formula & space group & system & theory & remark & result \\
\hline
substitutional Cl at the Co site 3.8 Å below the Si-terminated CoSi2(111) surface & - & - & BEEF-vdW on rescaled rev-vdW-DF2 geometries & the same calculation in rev-vdW-DF2 missed its lab check on pure metals; the thin clean slab is slightly more stable with its upper planes slid & ΔE_sub for μ(Cl) = E(HCl gas) − ½ E(H2 gas) and μ(Co) = E(FM solid Co) 4.06 eV \\
a single Pd adatom on Ru(0001), with a quarter layer of O in hcp hollows (2×2) & - & unreacted with the surface & RPBE & the same calculation in r2SCAN+rVV10 missed its lab check & binding energy relative to the free atom (positive = bound) 2.63 eV \\
(CH3)3CNH on (110)-oriented tetragonal MoSi2 with a mixed Mo/Si terminating layer & - & - & r2SCAN+rVV10//rev-vdW-DF2 & the same calculation in rev-vdW-DF2 missed its lab check & formation energy relative to CH4(g), NH3(g) and H2(g) 1.93 eV \\
zinc blende GaN with Er on 4.17% of the cation sites & - & stress-free, one quasi-random Ga46Er2N48 cell & r2SCAN+rVV10 & - & effective coordination number of Ga 4.0; average bond length l_av of Ga 1.948 Å; effective coordination number of Er 4.0; average bond length l_av of Er 2.171 Å; effective coordination number of N 3.9; average bond length l_av of N 1.952 Å \\
CN(ads) → C(ads) + N(ads) on Rh(111) & - & - & rev-vdW-DF2 & - & C-N separation at the saddle point for the dissociating bond 1.84 Å; imaginary frequency of the transition state (magnitude, rigid slab) 332 cm⁻¹; net adsorbate charge at the transition state from Bader analysis -0.86 e; ZPE correction to the forward barrier -0.05 eV \\
amorphous In-Ga-Zn oxide (In:Ga:Zn = 1:1:4) & - & O atom (bonded to 4 Zn at 1.90 to 2.07 Å), defect-free, quenched sample 2 & r2SCAN with semicore states & such values missed their lab check; a learned potential made the glass & ¹⁷O QCC (C_Q) -1.69 MHz \\
the gas-phase dissociation SbH2(iPr) → SbH(iPr) + H & - & - & ωB97M-V//ωB97X-D3(BJ) & not checked against measurements & D_0 2.78 eV \\
adsorbate-free monoclinic ZrO2(-111) surface & - & ordered monolayer of the phosphonic acid C8H19O3P (R-PO(OH)2 → RPO3H* + H*, R = octyl, H* on a surface anion), 4.51 molecules per nm², 2 per cell & rev-vdW-DF2 & a proton has passed between the heads, so the equation gives their average form & number of gauche torsions along the tails, N_g 0 per cell; average number of bonds anchoring the adsorbate to the surface 1.5 per molecule; average O(molecule)–Zr(surface) bond distance 2.18 Å \\
a 5-atom Ti cluster on Al(111) & - & lowest form found, unreacted with the surface & r2SCAN+rVV10 & this method missed its lab check; a larger cell may hold a lower, longer shape; rests on an intact structure that is metastable against reacting with the surface; the program warned about an electronic state & per-atom dissociation energy of the supported cluster into isolated adatoms 0.91 eV; ΔE for detaching one adatom to infinite separation on the surface 1.12 eV; per-atom energy with the bulk metal as zero 1.01 eV; cluster binding energy per atom with respect to atoms in vacuum (> 0 if bound) 3.86 eV; fragmentation energy into adsorbed clusters of 3 and 2 atoms 1.14 eV \\
amorphous HfO2 with 6.7 OH per nm² & - & ethanol adsorbed, 1.19 nm² cell, gas at 10 Pa & transition-state theory on r2SCAN+rVV10 & not checked against measurements; one patch of a glass that a learned potential made & lg θ_eq for molecular adsorption at 250 °C, with no reactions considered -2.4 \\
a-GaZnO (Ga:Zn = 1:1) & - & H atom (neighbours Ga at 1.56 Å (which has 2 O), Ga at 1.96 Å (4 O); nearest O at 2.30 and 2.50 Å) at an O vacancy holding one H (charge 0; as H on metal; the missing O was bonded to 1 Ga and 2 Zn; nearest metals Ga at 1.6 Å, Zn at 1.7 Å, Zn at 2.3 Å, Ga at 3.2 Å and Ga at 3.4 Å) & HSE06 on r2SCAN geometries & not checked against measurements; a learned potential made the glass; this form is never the stable one in HSE06 & ¹H Fermi contact hyperfine coupling 150 MHz; principal ¹H hyperfine coupling constant of least magnitude 148 MHz; ¹H hyperfine coupling tensor principal component (intermediate in magnitude) 150 MHz; ¹H A-tensor principal value (largest by absolute value) 153 MHz \\
amorphous In-Ga oxide (In:Ga = 3:1) & - & O atom (neighbours In at 2.08 Å (which has 5 O), In at 2.08 Å (5 O), In at 2.13 Å (6 O)), defect-free, quenched sample 2, 1 eV broadening, energy scale calibrated to ZnO's measured peak & r2SCAN with a full core hole & not checked against measurements; a learned potential made the glass & σ_peak (O K-edge absorption, 1st of 3 peaks) 1.09 Mb; X-ray absorption cross-section σ at the 2nd of 3 O K-edge peaks 0.64 Mb; absolute height of the 3rd of 3 oxygen K-edge absorption peaks 0.49 Mb \\
Ir(100) slab with a single Br-for-Ir substitution at 1.8 Å depth & - & Br relaxes off the site & rev-vdW-DF2 & this method missed its lab check on pure metals; the real surface reconstructs, unlike this one; metastable, as the impurity lies over 1 eV lower away from the site & E_sub (Br from HBr(g) − ½H2(g), Ir to Ir(s)) 3.91 eV; E_seg (vs. equivalent site 3.8 Å deep, negative when this site is preferred) -0.77 eV \\
bare Si(100) in the p(2×2) buckled-dimer reconstruction & - & C atom (bonded to 2 O and C, and to Si of the surface) of intact adsorbed EtCOOH, coverage 0.85 per nm² & r2SCAN+rVV10 & - & length of the shortest carbon–oxygen bond 1.39 Å; longest C–O bond length 1.44 Å; carbon–carbon bond length 1.51 Å; adsorbate–substrate bond distance d(C–Si) 2.03 Å; perpendicular height above the outermost heavy atom of the adsorbate-free substrate 1.5 Å \\
α-quartz SiO2 & P3221, no. 154 & vacancy on the Si sublattice next to P substituting for Si, charge -3 & r²SCAN & - & Bader charge of one O atom 1.0 Å from the defect center -1.61 e; average net Bader charge of 2 silicon atoms at a distance of 1.8 Å from the defect centre 3.23 e; Bader charge of one O atom 2.0 Å from the defect center -1.60 e; Bader charge of one O atom 2.4 Å from the defect center -1.60 e; Bader charge on a single O atom at 2.9 Å from the defect centre, the lower of 2 distinct values there -1.54 e; q_Bader(O) for one atom 2.9 Å from the defect center (higher of 2 distinct values at this distance) -1.45 e \\
gas-phase reaction Al(N(CH3)2)2(Me-amd) → Al(N(CH3)2)(Me-amd) + N(CH3)2 & - & Me-amd: N,N'-dimethylacetamidinate & CCSD(T)//PBE0-D3(BJ) & not checked against measurements & reaction enthalpy at 298 K 395.6 kJ/mol \\